r²SCAN+D3(BJ) run on Sn3ZnO4 (space group Pmm2), sheet, 1 layer (remark: doubtful) finished: ionization energy = 5.15 eV
r²SCAN run on SnGe2C3 (space group Imm2), (010) surface plane, 5.0 Å film with H-terminated surfaces finished: ionization energy = 4.55 eV